r²SCAN predicts that Hf6N2Po (C2221) (remark: with spin-orbit coupling) has a decomposition energy (negative if stable) of 111 meV per atom.
r²SCAN gives Pt8Be (I4/mmm) a decomposition energy (negative if stable) of 53 meV per atom and a total density of states (TDOS) at EF of 0.80 per eV per atom.
r²SCAN gives CaPb₂MgO₆ (#146) a decomposition energy (negative if stable) of 34 meV per atom and a cohesive energy of 4.49 eV per atom.
r²SCAN predicts that LiSrMgGaSe₄ (#82) has a decomposition energy (negative if stable) of 43 meV per atom.
r²SCAN predicts that LiAu₃Ti₂O₆ (#12) (remark: with spin-orbit coupling) has a decomposition energy (negative if stable) of 35 meV per atom.
r2SCAN+rVV10 predicts that LiGdGe30Te24Se8 (Cm) has a decomposition energy (negative if stable) of 72 meV per atom and a cohesive energy of 3.42 eV per atom.
r²SCAN predicts that La2O3 (P42/nmc) has a decomposition energy (negative if stable) of 40 meV per atom.
r²SCAN predicts that Ru3Nb5O16 (P-421m) has a decomposition energy (negative if stable) of 25 meV per atom and a total density of states (TDOS) at EF of 0.21 per eV per atom.
r²SCAN predicts that Zr₈B₅AsN₄ (#194) has a decomposition energy (negative if stable) of 135 meV per atom, a cohesive energy of 6.82 eV per atom and a total density of states (TDOS) at EF of 0.18 per eV per atom.
HSE predicts that calcium ferrite-type MgAl₂O₄ (#62) has a decomposition energy (negative if stable) of 100 meV per atom.
r²SCAN predicts that CsLaTaNbO₇ (#8) has a decomposition energy (negative if stable) of 0 meV per atom.
r²SCAN gives ordered ZrNbSi₂SbSe₀.₇₅S₀.₂₅ (#99) a decomposition energy (negative if stable) of 10 meV per atom and a total density of states (TDOS) at EF of 0.19 per eV per atom.
r2SCAN+rVV10 predicts that Li₃TlGa₂O₆ (#36) has a decomposition energy (negative if stable) of 28 meV per atom.
r2SCAN0 predicts that Sr₃Y₈CuF₃₂ (#1) has a decomposition energy (negative if stable) of 55 meV per atom.
r2SCAN+rVV10 predicts that TlInCl2 (P213) has a decomposition energy (negative if stable) of 48 meV per atom.
r²SCAN gives Mo2N (Cmcm) a decomposition energy (negative if stable) of 15 meV per atom and a total density of states (TDOS) at EF of 0.58 per eV per atom.